Calculated properties

According to HISS, normal In-O bond near the interface of a-SiO₂ on a-InGaZnO₄ (1.8 Å into the amorphous InGaZnO4 from interface 1, total charge 0, reaction: In-O + H2 → In-H + H-O) (remark: one path at one site in one model; not checked against measurements) has an energy barrier from the initial state to the transition state of 0.38 eV, a reverse reaction barrier of 0.17 eV and an energy change of the reaction (products minus reactants) of 0.21 eV.
At the DFT-r2SCAN level, a near-interface dangling-bond defect on a Si atom bonded to three O atoms, in SiO₂ on (001) silicon (model 3) (3.6 Å into the amorphous SiO2 from interface 2, total charge 0, reaction: Si-H + HF → Si-F + H2) (remark: one path at one site in one model; more than one step, with one saddle converged; not checked against measurements) shows an energy barrier from the initial state to the transition state of 1.62 eV and a reverse reaction barrier of 2.57 eV.
At the r²SCAN+rVV10 level, a regular Si-N bond near the interface of nitrided SiO2 on 4H-SiC(11-20) (0.8 Å into the 4H-SiC from interface 1, total charge 0, reaction: Si-N + H2 → Si-H + H-N) (remark: one path at one site in one model; not checked against measurements) shows an energy barrier from the initial state to the transition state of 2.08 eV, a reverse reaction barrier of 0.92 eV and an energy change of the reaction (products minus reactants) of 1.16 eV.
According to HISS, a Si dangling bond back-bonded to three O atoms near the interface of SiO₂ on Si₀.₇₅Ge₀.₂₅(001) strained to Si (3.6 Å into the amorphous SiO2 from interface 2, total charge 0, reaction: Si-H + H′2 → Si-H′ + HH′) (remark: one path at one site in one model; the same calculation in HSE06 missed its lab check) has an energy barrier from the initial state to the transition state of 2.52 eV, a reverse reaction barrier of 2.85 eV and an energy change of the reaction (products minus reactants) of -0.33 eV.